Computed values

[GGA-PBEsol] ScPd4ZnGa2 (Immm): formation energy = -0.7 eV per atom
[HSE06 hybrid DFT] Zr3PdZn2 (P4/mmm), (101) surface, 12.5 Å film (remark: doubtful: it includes the strain energy of another functional's geometry): surface energy σ = 1.8 J m⁻²
[GGA-PBEsol] ZrAu3 (Pmmn), (100) face, 9.6 Å thick layer: surface energy σ = 1.5 J m⁻²
[r²SCAN+SOC] Zr4TiC5 (C2/m), Sc_Zr (site 1 of 2), on 1 of 12 sublattice sites (remark: doubtful: it includes the strain energy of another functional's geometry): substitution energy E_sub = 1.0 eV
[BLYP+U] BiVO4 (C2), (100) face, 12.6 Å thick layer: CBM depth below vacuum = 4.4 eV
[PET-OMat-S (machine-learned potential)] MgLa2N2 (I4/mmm): V/N = 20 Å³ per atom
[r²SCAN+D3(BJ)] Li2Ta3N5 (C2/m), (110) surface, 7.7 Å film: surface energy σ = 1.9 J m⁻²
[r²SCAN+rVV10] Ba4Ag2O (P21/m), (010) surface, 11.7 Å film (remark: doubtful: it includes the strain energy of another functional's geometry): surface energy σ = 0.5 J m⁻²
[r²SCAN+rVV10] delta-Al3Ni2, Co_Ni, on 1 of 18 sublattice sites: substitution energy E_sub = 0.6 eV
[SOGGA] W2Mo2STe7 (P3m1), neutral Vac_Te (site 6 of 7), 36-atom cell, chemical potentials of the pure elements (remark: doubtful: it includes the strain energy of another functional's geometry): E_form = 2.3 eV
[HISS] Cs3F2Cl (P-3m1), (10-10) face, 3.8 Å thick layer: computed bandgap = 6.1 eV
[GGA-PBEsol] Ba2MgSbO6 (Fm-3m), Mn_Sb, on 1 of 4 sublattice sites (remark: doubtful): substitution energy E_sub = 0.0 eV
[GGA-PBEsol] Sr2Cu2CoO2Se2 (I4/mmm): net magnetic moment μ = 0.2 μB/atom
[r²SCAN+SOC] Pt2Al3 (P-3m1), Zr substituting for Pt, 1 in 18: electronic density of states near the Fermi level (within about 0.4 eV) = 0.239 states/eV per atom
[rVV10] TaW3SSe7 (Cm), Te substituting for Se (site 4 of 7), 14.3% Te: electronic density of states near the Fermi level (within about 0.4 eV) = 0.340 states/eV per atom
[r2SCAN meta-GGA] In2SbSe (P4/mmm), Bi substituting for In (next to 2 Sb and 4 Se), 1 in 16: electronic density of states near the Fermi level (within about 0.4 eV) = 0.303 states/eV per atom
[rVV10] TiSn4Se10 (P-3m1), Sb substituting for Se (site 3 of 5), 10% Sb: computed ε(lowest unoccupied) − ε(highest occupied) = 0.000 eV
[r2SCAN meta-GGA] monoclinic Ba2BiTaO6, Li_Bi, on 1 of 4 sublattice sites: substitution energy E_sub = -0.4 eV
[MS1] GdGa3O6 (C2/m): formation energy = -2.3 eV per atom
[DFT-LDA] Ca2PbBr6 (C2/m), 2D slab, 2 ML: computed smallest direct gap = 3.539 eV
[r²SCAN+D3(BJ)-ATM] Sn4GeSe10 (C2/m), sheet, 1 layer: cleavage energy = 0.2 J m⁻²
[GGA-PBEsol] LaZr2Ir2 (I4/mmm), neutral Vac_Zr, 25-atom simulation cell: electronic density of states near the Fermi level (within about 0.4 eV) = 0.825 states/eV per atom
[r²SCAN+SOC] Sc3C2Sb (P63/mmc), neutral Sc_Sb, 36-atom simulation cell: electronic density of states near the Fermi level (within about 0.4 eV) = 0.483 states/eV per atom
[HSE06 hybrid DFT] ZnTe (F-43m), Sc substituting for Zn, 1 in 16 (remark: doubtful: it includes the strain energy of another functional's geometry): substitution energy E_sub = 0.0 eV
[r²SCAN+D3(BJ)-ATM+SOC] La2PtAs2 (P63/mmc), (10-10) face, 7.5 Å thick layer (remark: doubtful: it includes the strain energy of another functional's geometry): surface energy σ = 1.4 J m⁻²
[optB86b-vdW] PtZn3 (Pmmn), (100) face, 8.7 Å thick layer (remark: doubtful: it includes the strain energy of another functional's geometry): surface energy σ = 1.2 J m⁻²
[PET-OMat-S+D3(BJ) (machine-learned potential)] Ga6PAs2Sb3 (Cm), neutral P-on-Sb antisite (site 1 of 3), 36-atom cell, from the pure elements: E_form = -0.5 eV
[r²SCAN+SOC] TaRuRh2 (Cmcm): electronic density of states near the Fermi level (within about 0.4 eV) = 0.767 states/eV per atom
[WC] LiFeAl2O6 (C2/m) (remark: not the ground state): computed widest band gap in the vicinity of the Fermi level = 0.481 eV, computed ε(lowest unoccupied) − ε(highest occupied) = 0.481 eV
[SevenNet-l3i5 (machine-learned potential)] Ag2Cu (Fmmm): V/N = 16 Å³ per atom
[r2SCAN meta-GGA] Ir3Co (Imm2), (100) face, 4.0 Å thick layer (remark: doubtful: it includes the strain energy of another functional's geometry): surface energy σ = 3.0 J m⁻²
[BLYP] chalcopyrite AgAlSe2 (I-42d), Sb substituting for Se, 1 in 16 (remark: doubtful): computed widest band gap in the vicinity of the Fermi level = 0.599 eV; vs experiment: undoped AgAlSe2 (chalcopyrite, I-42d): band gap 2.55 eV